{"compound": "CdAlInGeSbAs₃", "space_group": "P1, triclinic", "method": "GGA-PBEsol", "shear modulus (Hill average) [GPa]": 28.02, "Young's modulus (Hill average) [GPa]": 72.27, "highest zone-centre vibration of the computed cell [cm⁻¹]": 337.1, "energy of mixing from CdIn2GeSbAs3 and CdAl2GeSbAs3 in the Cm structure [meV/atom]": -1.021, "Poisson's ratio (Hill average)": 0.290, "longitudinal speed of sound in a polycrystal [km/s]": 4.240}
{"compound": "ZnO", "space_group": "F4̄3m, cubic", "method": "LDA", "shear modulus (Hill average) [GPa]": 42.36, "Young's modulus (Hill average) [GPa]": 117.0, "elastic constant C11 [GPa]": 190.2, "elastic constant C12 [GPa]": 149.2, "elastic constant C44 [GPa]": 68.60, "measured": "ZnO (P63mc): Young's modulus = 119 GPa (ceramic, 298 K, 0.5% porosity); ZnO (wurtzite, P63mc): shear modulus = 46.3 GPa (single crystal, 298 K, Hill average from single-crystal constants, ultrasonic pulse)"}